According to DFT-LDA, a sheet of SiS2 (two layers, turned 180°, S over a deeper S) has an electron affinity χ of 5.31 eV. At the r2SCAN meta-GGA level, orthorhombic Ba$_{2}$CuO$_{3}$ (space group Immm) shows a V/N of 17.0 Å^3/atom. According to TPSS, tetragonal ordered Hf$_{0.5}$Ti$_{0.5}$Ir (space group P4/mmm) (1/1 superlattice) has a density of states within about 0.4 eV of the Fermi energy of 0.887 states/eV per atom. According to HSE06 hybrid DFT, tetragonal FrCsPtH$_{2}$ (space group I4mm) (3/3 superlattice) has a V/N of 27.7 Å^3/atom. At the rSCAN level, TaMoC2 (space group P-6m2) (1 + 1 superlattice) shows a V/N of 10.9 Å^3/atom. At the r2SCAN meta-GGA level, trigonal Au$_{2}$In$_{2}$Sn (space group P3m1) shows an E$_{f}$ of -0.06 eV per atom. At the DFT (PBEsol) level, monoclinic CuPtAl$_{3}$ (space group P2/c) (2/2 superlattice) shows a bulk modulus K of 137 GPa. At the r2SCAN meta-GGA level, cubic HfNi$_{4}$Ag (space group F-43m) shows a crystal density of 11.25 g/cc, a mean NN distance of 2.517 Å, a lattice constant a of 6.751 Å and an Ag–neighbour distance averaged over the 16 closest atoms of 2.829 Å.